| compound | functional | minimum distance across the interface d_min [Å] | interface dipole potential [eV] |
|---|---|---|---|
| hexagonal Ti(0001)/GaSe(0001) (P63/mmc) interface | r²SCAN+rVV10 | 2.39 | -0.518 |